Task: estimate the r2SCAN-D4//ωB97X-D3(BJ) result for the gas-phase dissociative ionization e⁻ + SnHMe2 → SnHMe⁺ (rearranged) + CH3 + 2 e⁻ (remark: not checked against measurements).
Answer: thermochemical threshold energy at 0 K 8.88 eV

Q: What does r2SCAN-D4//ωB97X-D3(BJ) give for the gas-phase dissociative electron attachment e⁻ + WCp(CO)(NO) → WCp(CO)⁻ + NO (remark: not checked against measurements; a ground state's spin is unsure)?
A: The thermochemical threshold energy at 0 K is 3.15 eV.

Task: estimate the ωB97M-V//ωB97X-D3(BJ) result for electron-impact dissociative attachment of HfH2Cl2 gas forming HfH2Cl and Cl⁻ (remark: not checked against measurements).
Answer: thermochemical threshold energy at 0 K 1.95 eV

Task: estimate the ωB97M-V//ωB97X-D3(BJ) result for the gas-phase ion-pair formation e⁻ + P2H4 → PH2PH⁺ + H⁻ + e⁻ (parent molecule: diphosphane) (remark: not checked against measurements).
Answer: thermochemical threshold energy at 0 K 10.48 eV

Q: What does CCSD(T)//ωB97X-D3(BJ) give for the gas-phase dissociative electron attachment e⁻ + SiMe(NC4H8) → Si(NC4H8)⁻ + CH3 (ligand: pyrrolidino) (remark: not checked against measurements; a ground state's spin is unsure)?
A: The thermochemical threshold energy at 0 K is 2.89 eV.

Q: What does B2GP-PLYP-D3(BJ)//ωB97X-D3(BJ) give for the gas-phase dissociative electron attachment e⁻ + MoCl3(OtBu) → MoCl2(OtBu) + Cl⁻ (remark: not checked against measurements)?
A: The thermochemical threshold energy at 0 K is -0.01 eV.

Task: estimate the PBE0-D3(BJ)//ωB97X-D3(BJ) result for the reaction Ta(SiH3)F4(g) + e⁻ → Ta(SiH3)F3⁻(g) + F(g) (remark: not checked against measurements).
Answer: thermochemical threshold energy at 0 K 4.54 eV

Q: What does r2SCAN-D4//ωB97X-D3(BJ) give for the process e⁻ + GeCl3(NCO) → GeCl3⁻ + NCO (DEA, gas phase) (remark: not checked against measurements)?
A: The thermochemical threshold energy at 0 K is -0.03 eV.